1. amorphous In-Ga-Zn oxide (In:Ga:Zn = 3:2:1), 24 Ga atoms, defect-free, quenched sample 5: r²SCAN (remark: not checked against measurements; a learned potential made the glass) initial-state contribution to the gallium 1s binding-energy shift, averaged over the 17 atoms bonded to 4 O and referenced to the average of all gallium atoms -0.02 eV, initial-state contribution to the gallium 1s binding-energy shift, averaged over the 5 atoms bonded to 5 O and referenced to the average of all gallium atoms 0.04 eV
2. In-Ga-Zn oxide (amorphous, 4:1:1 metal atomic ratio), 12 Ga atoms, melt-quench model no. 6, without defects: r²SCAN (remark: not checked against measurements; a learned potential made the glass) initial-state contribution to the gallium 1s binding-energy shift, averaged over the 9 atoms bonded to 4 O and referenced to the average of all gallium atoms 0.01 eV, initial-state contribution to the gallium 1s binding-energy shift, averaged over the 3 atoms bonded to 5 O and referenced to the average of all gallium atoms -0.02 eV